Calculated properties

## TiV₂WN₄ [P3m1]
SCAN+rVV10 results
formation enthalpy: -1.27 eV/atom